Calculated properties

Calculations on CoNiSnZr (space group F4̄3m, no. 216) with DFT-PBEsol yield a density of electronic states g(E) within roughly 0.2 eV on either side of the Fermi level of 0.960 states/eV per atom, a mean Fermi velocity ⟨vF⟩ of 2.348 10⁵ m/s, a VRH shear modulus G of 50.48 GPa, an isotropic Young's modulus in the Voigt–Reuss–Hill (VRH) scheme of 138.0 GPa, an elastic constant C11 of 218.3 GPa and an elastic constant C12 of 149.5 GPa.
Calculations on a gallium atom occupying a hafnium lattice site in 1T-hafnium disulphide (1 in 9) with r2SCAN+D3(BJ)-ATM yield a substitution energy E_sub of 5.10 eV.
Calculations on a gallium atom occupying a titanium lattice site in AlCu₂Ti (space group Fm3̄m, no. 225) (1 in 8) with HSEsol yield a density of electronic states g(E) within roughly 0.4 eV on either side of the Fermi level of 0.299 states/eV per atom.
Calculations on the (11-20) surface of RbPtO6I (space group P312) (7.8 Å film) with r2SCAN+D3(BJ) yield an ionization energy of 6.32 eV.
Calculations on the (100) surface plane of CuGeHf₂ (space group P2₁/m, no. 11) (9.9 Å film) with DFT-PBEsol yield an electron work function of 3.49 eV.
Calculations on Al₂MoN₂Zr₃ (space group P3m1, no. 156) with DFT-r2SCAN yield an a of 3.199 Å and a c of 14.03 Å.
With r2SCAN+SOC, we obtain for the (010) surface plane of GePdY₂ (space group P2₁/m, no. 11) (12.8 Å film) a density of electronic states g(E) within roughly 0.2 eV on either side of the Fermi level of 0.323 states/eV per atom.
With r2SCAN+D3(BJ), we obtain for a molybdenum atom occupying a hafnium lattice site (3-fold site) in C₂Hf₃Si (space group P6₃/mmc, no. 194) (1 in 18) a substitution energy E_sub of 1.58 eV.
Calculations on a tellurium atom occupying an antimony lattice site in CdPSb (space group C2, no. 5) (1 in 8) with DFT-PBEsol yield a calculated highest occupied to lowest unoccupied eigenvalue gap of 0.000 eV.
With PBE0, we obtain for Li substituting for Na (site 1 of 2) in KNa2LaCl6 (space group R3) (1 in 6) a calculated widest DOS gap near the Fermi level EF of 7.512 eV and a calculated highest occupied to lowest unoccupied eigenvalue gap of 7.512 eV.
Calculations on MnFe2Ni2 (space group C2/m) with N12 (remark: doubtful) yield a net magnetization of 0.58 μB per atom.
Calculations on the (112̄0) surface plane of Mo₄NbRu₂Ti (space group R3̄m, no. 166) (6.6 Å film) with r2SCAN+D3(BJ)-ATM yield a density of electronic states g(E) within roughly 0.2 eV on either side of the Fermi level of 1.090 states/eV per atom.
With r2SCAN+D3(BJ)-ATM, we obtain for a nitrogen atom occupying a sulfur lattice site in CHf₂S (space group R3m, no. 160) (11.1% N) a density of electronic states g(E) within roughly 0.4 eV on either side of the Fermi level of 0.141 states/eV per atom.
With DFT-PBEsol, we obtain for a film with its surfaces parallel to the (0001) planes of Al₄Ir₂Mn (about 13 Å thick (on the ordered crystal's own axes), with In for the outermost Al) a nearest-neighbor distance averaged over all atoms of 2.547 Å, a height difference Δz between the highest and lowest atoms of 12.40 Å and a distance from a substituent to the closest unsubstituted atom of the slab of 2.760 Å.
With DFT-r2SCAN, we obtain for Ti4Mo3 (space group C2/m) a volume per atom of 16.1 A^3/atom.
With r2SCAN+SOC, we obtain for Mo substituting for Au in beta-Ti3Au (space group Pm-3n) (1 in 8) a density of electronic states g(E) within roughly 0.4 eV on either side of the Fermi level of 1.136 states/eV per atom.